DFT results

We ran ωB97X-D3(BJ) on gaseous Fe(C6H6)(C4H6) (name: (benzene)(butadiene)iron) and found that its Hirshfeld charge on the Fe atom is 0.06 e, its Hirshfeld charge on the benzene ligand is 0.14 e and its Hirshfeld charge on the butadiene ligand is -0.21 e.